Simulation summary

Within HSE06 on r²SCAN geometries, the I2 stacking fault on (0001) in a random wurtzite Al0.917Y0.083N alloy (before any segregation) (remark: the same calculation in r2SCAN missed its lab check) is found to have a stacking-fault energy γSF of 301 mJ/m².

Within PBEsol on r²SCAN geometries, the intrinsic I2 fault on the (0001) plane in hafnium (Hf) (P6_3/mmc) (εzz = +3% (z ∥ plane normal), enthalpy at the corresponding fixed σzz) (remark: not checked against measurements) is found to have a fault energy per unit area of 281 mJ/m².

The coherent (111) twin boundary in aluminum arsenide (AlAs) (F-43m) (rotational twin, 3% compressive strain normal to the plane, including the work against the corresponding constant stress) was studied in HSE06 on r²SCAN geometries (remark: not checked against measurements), where its fault energy per unit area equals 15.3 mJ/m².

Within LDA on r²SCAN geometries, the inversion boundary (IDB* model) with (11-20) boundary plane in gallium nitride (GaN) (P6_3mc) (remark: not checked against measurements) is found to have a fault energy per unit area of 408 mJ/m².

the intrinsic stacking fault lying in the (111) plane of random substitutional fcc Cu0.833Ni0.167 (before any segregation) was studied in DFT-r2SCAN (remark: this method missed its lab check), where its stacking-fault energy γSF equals 72.0 mJ/m².

Within PBEsol on r²SCAN geometries, the (111) complex stacking fault in Ni3Ga (Pm-3m) (1/6[11-2] shift, after a sideways translation away from the ideal geometry) (remark: the same calculation in r2SCAN missed its lab check) is found to have a fault energy per unit area of 135 mJ/m².

Within LDA on r²SCAN geometries, the (110) APB in zinc sulfide (ZnS) (F-43m) (after in-plane rigid-body translation from the ideal structure, 3% compressive strain normal to the plane, including work against the constant stress) (remark: not checked against measurements) is found to have a fault energy per unit area of 2429 mJ/m².

The (111) coherent twin boundary with an anion twin plane in titanium nitride (TiN) (Fm-3m) was studied in LDA on r²SCAN geometries (remark: not checked against measurements), where its fault energy per unit area equals 734 mJ/m².

The (110) APB in aluminum antimonide (AlSb) (F-43m) (translated parallel to the fault from the ideal position, stretched 3% perpendicular to it at constant stress, mechanical work included) was studied in DFT-r2SCAN (remark: not checked against measurements), where its fault energy per unit area equals 425 mJ/m².

Within HSE06 on r²SCAN geometries, the (111) intrinsic stacking fault in zinc telluride (ZnTe) (F-43m) (at a hole carrier density nh of 10×10^20 cm^-3) (remark: not checked against measurements; the cell has little or no gap) is found to have a fault energy per unit area of 17.1 mJ/m².

Within DFT-r2SCAN, the inversion domain boundary of the type IDB* on (10-10) in ZnO (P63mc) (with 2×10²⁰ free holes per cm³) (remark: not checked against measurements) is found to have a fault energy per unit area of 166 mJ/m².

Within DFT-r2SCAN, the coherent (10-12) twin boundary in yttrium (Y) (P6_3/mmc) (remark: not checked against measurements) is found to have a fault energy per unit area of 117 mJ/m².

the deformation-type intrinsic stacking fault (I2) on (0001) in a random hcp Ru0.833Mo0.167 alloy (before any segregation) was studied in PBEsol on r²SCAN geometries (remark: the same calculation in r2SCAN missed its lab check), where its stacking-fault energy γSF equals 543 mJ/m².

The I2 stacking fault on (0001) in InAs (P63mc) was studied in LDA on r²SCAN geometries, where its fault energy per unit area equals -35.7 mJ/m².

Within LDA on r²SCAN geometries, the inversion boundary (IDB* model) with (10-10) boundary plane in aluminum nitride (AlN) (P6_3mc) (at a hole carrier density nh of 2×10^20 cm^-3) (remark: not checked against measurements) is found to have a fault energy per unit area of 262 mJ/m².

The (111) intrinsic stacking fault in silver (Ag) (Fm-3m) (εzz = +3% (z ∥ plane normal), enthalpy at the corresponding fixed σzz) was studied in LDA on r²SCAN geometries (remark: not checked against measurements), where its fault energy per unit area equals 20.5 mJ/m².